First-principles data

With r2SCAN+rVV10, we obtain for the reaction NH2* + aniline → NHPh* + NH3 (surface group's replacement) on Si(100)-2×1 surface with one NH2 and one H per dimer and all NH2 groups aligned on one side of the row (in-plane supercell area of 1.18 nm²) (remark: not checked against measurements) an E_act (adsorbed reactants → TS) of 1.42 eV, a transition state energy ETS referenced to the non-interacting reactants of 0.79 eV, a back-reaction barrier from the surface-bound products of 1.38 eV and an overall energy barrier including desorption (largest rise from any state to a subsequent one) of 1.42 eV.